1. monoclinic NbW5 (#12): DFT-r2SCAN volume 16 Å³/atom
2. orthorhombic tin monoxide (#31): r²SCAN+rVV10 hole mass (harmonic mean over directions) 0.740 m_e